Calculated properties

1. wurtzite gallium nitride (P6₃mc), pair made of a vacant N site and a Fe substitutional on Ga, charge 0, spin 2, about Cs symmetry, nucleus: Ga with 3 N at 1.94 to 1.96 Å, 3.05 Å from the atom with the most spin, mean of 2 alike: DD-PBE0 on HSE06 geometries (remark: the isotropic part lacks core polarization) isotropic ⁶⁹Ga hyperfine coupling a -5.17 MHz, axial ⁶⁹Ga hyperfine coupling b (A∥ = a + 2b) -0.28 MHz